Simulation summary

Task: estimate the DFT-HSE06 result for H_i point defect near the interface of a-HfO$_2$ on a-InGaZn$_4$O$_7$ (z = 4.7 Å into a-HfO$_2$ (z = 0 at interface 1), nearest bonded atoms 1 O at q = +1 and 3 Hf at q = -1) (remark: one site in one model; shallow levels aren't counted).
Answer: stable defect charge from VBM to CBM of amorphous InGaZn$_4$O$_7$ 1 e

Q: What does TASK give for vacant O site near the boundary between non-crystalline Al$_2$O$_3$ and non-crystalline InGaZn$_4$O$_7$ (5.2 Å from interface 1 on the amorphous Al$_2$O$_3$ side) (remark: one site in one model; shallow levels aren't counted; a nearby site is lower; a lower state of another sort isn't counted; includes a wider rearrangement of the stack; a lower structure may be missing)?
A: The stable defect charge from VBM to CBM of amorphous InGaZn$_4$O$_7$ is 2 e.